Q: What does r2SCAN meta-GGA give for the (11-1) surface of La27Pt17Ge (space group P1)?
A: The surface energy γ is 0.81 J/m².